DFT-HSE06 predicts that BaCdPt2In in #22 has an average volume per atom of 24.1 Å3/atom.